{"compound": "K2Au3", "system": "(100) slab, ca. 7 Å thick, outermost gold exchanged for nickel", "method": "PBEsol", "net moment [μB/atom]": 0.29}
{"compound": "L12 Fe3Pt", "space_group": "Pm-3m", "system": "(111) surface, 8.6 Å film", "method": "PBEsol", "net moment [μB/atom]": 2.21}
{"compound": "Al", "system": "(111) film, about 12 Å thick, with Ti for the outermost Al", "method": "PBE", "net moment [μB/atom]": 0.45}
{"compound": "TiClF", "space_group": "P63/mmc", "system": "(11-20)-oriented surface, 6.1 Å slab", "method": "r2SCAN", "net moment [μB/atom]": 0.22}
{"compound": "CoAg", "space_group": "P-6m2", "method": "r2SCAN", "net moment [μB/atom]": 0.88}
{"compound": "InTiF4", "space_group": "P-43m", "method": "r2SCAN", "net moment [μB/atom]": 0.17}
{"compound": "L11 NiCu", "space_group": "R-3m", "method": "LDA (VWN)", "remark": "doubtful", "net moment [μB/atom]": 0.00}
{"compound": "ordered MnSi0.5Ge0.5", "space_group": "P21", "system": "(100)-oriented surface, 13.7 Å slab", "method": "PBEsol", "net moment [μB/atom]": 0.69}
{"compound": "Fe", "system": "(111) film, about 12 Å thick, with V for the outermost Fe", "method": "PBEsol", "remark": "doubtful", "net moment [μB/atom]": 1.62}
{"compound": "MnNiTe2", "space_group": "P-3m1", "system": "(10-10)-oriented surface, 10.5 Å slab", "method": "PBE", "net moment [μB/atom]": 0.86}
{"compound": "TiAg3", "space_group": "Pm-3m", "system": "(111)-oriented surface, 9.4 Å slab", "method": "LDA (VWN)", "net moment [μB/atom]": 0.43}
{"compound": "NiAs-type CrTe", "space_group": "P63/mmc", "system": "(10-10) surface, 10.5 Å film", "method": "LDA", "net moment [μB/atom]": 1.88}
{"compound": "CrMnAs2", "system": "(010) slab, slab thickness of about 12 Å, surface indexed in the ordered cell", "method": "PBE", "net moment [μB/atom]": 0.95}
{"compound": "Fe2CoNi", "space_group": "P4/mmm", "method": "PBE", "net moment [μB/atom]": 1.97}
{"compound": "L12 MnPt3", "method": "PW91", "net moment [μB/atom]": 1.07, "experimental value": "saturation moment per atom = 1.01 μB (Cu3Au type, 0 K, ordered state)"}
{"compound": "RuCoNi", "space_group": "P3m1", "system": "(11-20) surface, 3.9 Å film", "method": "PBEsol", "net moment [μB/atom]": 0.88}
{"compound": "NiFe", "space_group": "P-6m2", "system": "(11-20)-oriented surface, 8.6 Å slab", "method": "r2SCAN+rVV10", "net moment [μB/atom]": 1.81}
{"compound": "Fe3CoPtNi", "space_group": "Amm2", "method": "PBE", "net moment [μB/atom]": 1.77}
{"compound": "alpha-Sr2VO4", "method": "revPBE", "net moment [μB/atom]": 0.13}
{"compound": "MnNiZn2", "space_group": "P4/mmm", "method": "PBE", "net moment [μB/atom]": 0.68}
{"compound": "orthorhombic MnP", "system": "(001)-oriented surface, 8.8 Å slab", "method": "LDA", "net moment [μB/atom]": 0.83}
{"compound": "Mn3Sn", "space_group": "P63/mmc", "system": "(0001)-oriented surface, 4.2 Å slab", "method": "PBEsol", "net moment [μB/atom]": 2.08}
{"compound": "Ti2CrN3", "space_group": "Immm", "system": "(001)-oriented surface, 17.5 Å slab", "method": "PBEsol", "net moment [μB/atom]": 0.34}
{"compound": "NiWO4", "space_group": "P2/c", "method": "PBEsol+U", "remark": "not the ground state", "net moment [μB/atom]": 0.33}
{"compound": "Fe3C2", "space_group": "I4/mmm", "system": "(110)-oriented surface, 8.0 Å slab", "method": "PBE", "net moment [μB/atom]": 0.72}
{"compound": "FeNi3B2", "space_group": "Fmm2", "system": "(110) surface, 3.6 Å film", "method": "PBE", "net moment [μB/atom]": 0.49}
{"compound": "GdNiSi", "space_group": "P4/nmm", "method": "PBEsol", "net moment [μB/atom]": 2.49}
{"compound": "CoMnAs2", "space_group": "Pmn21", "system": "(100) surface, 6.9 Å film", "method": "LDA", "net moment [μB/atom]": 0.71}
{"compound": "W2MoReSe4S4", "system": "2D form", "method": "PBE", "net moment [μB/atom]": 0.05}
{"compound": "CrTaO4", "space_group": "Cmmm", "system": "(100)-oriented surface, 9.7 Å slab", "method": "PBEsol", "net moment [μB/atom]": 0.49}
{"compound": "L12 Fe3Ga", "system": "(111)-oriented surface, 6.3 Å slab", "method": "PBE", "net moment [μB/atom]": 1.87}
{"compound": "Mn2CdSi", "space_group": "P4/mmm", "system": "(110)-oriented surface, 7.7 Å slab", "method": "rVV10", "net moment [μB/atom]": 1.19}